Compound & Case & Theory & Remark & 200 °C forward rate constant per site at unit coverages, log10(k/s⁻¹) & 300 °C forward rate constant per site at unit coverages, log10(k/s⁻¹) & 400 °C forward rate constant per site at unit coverages, log10(k/s⁻¹) & log10 of the site-normalized backward rate constant in s⁻¹ at unit coverages, 300 °C \\
\hline
the reaction Me-amd* + O* → CH3NC(CH3)NCH2* + OH* on Ru(0001) & Me-amd: N,N'-dimethylacetamidinate & harmonic transition-state theory on r²SCAN+rVV10//rev-vdW-DF2 & the same calculation in rev-vdW-DF2 missed its lab check on barriers & -0.6 & 1.8 & 3.5 & 4.4 \\